- GaSb in F-43m, recoiling Sb atom, bonded to 4 Ga, 144-atom cell at 0 K, kicked about 3° off [110], 33° from pointing at a bonded neighbour, on a line that passes 0.2 Å from the Sb atom 4.3 Å ahead: r²SCAN molecular dynamics (remark: not checked against measurements; from the kinematics of one head-on collision with a free atom) kinematic threshold energy Eth of incident H ions for any lasting lattice damage 461 eV, kinematic threshold energy Eth of incident He ions for any lasting lattice damage 122 eV, kinematic threshold energy Eth of incident B ions for any lasting lattice damage 50.1 eV, kinematic threshold energy Eth of incident F ions for any lasting lattice damage 32.1 eV, kinematic threshold energy Eth of incident Ar ions for any lasting lattice damage 20.2 eV, kinematic threshold energy Eth of incident As ions for any lasting lattice damage 15.9 eV
- hafnium oxide (HfO2), primary O recoil, monoclinic baddeleyite, a < b < c, β = 99°, bonded to 3 Hf, 192-atom supercell at 0 K, recoil along [1 -0.98 0.34], 17° from pointing at a bonded neighbour, impact parameter 0.6 Å to the Hf atom 2.0 Å ahead: r²SCAN molecular dynamics (remark: this method missed its lab check in oxides; the pseudopotentials are a few % off in the closest collision; from the kinematics of one head-on collision with a free atom) kinematic threshold energy Eth of incident H ions for any lasting lattice damage 184 eV, kinematic threshold energy Eth of incident He ions for any lasting lattice damage 64.0 eV, kinematic threshold energy Eth of incident B ions for any lasting lattice damage 42.6 eV, kinematic threshold energy Eth of incident F ions for any lasting lattice damage 41.3 eV, kinematic threshold energy Eth of incident Ar ions for any lasting lattice damage 50.2 eV, kinematic threshold energy Eth of incident As ions for any lasting lattice damage 70.7 eV